First-principles data

At the r²SCAN level, the recoil ejection of Cl from the surface of reconstructed OH-terminated amorphous SiO2 after addition of HCl at 2.8 per nm² (kick along the outward normal to the Cl atom, which has no covalent bonds to the surface and lies 0.25 Å below the highest atom, 1.45 nm² cell at 0 K) (remark: a learned potential made the glass) shows a Cl-H distance at its nearest contact with the surface (before the kick) of 1.85 Å and a net Bader charge of the kicked chlorine atom prior to recoil of -0.70 e.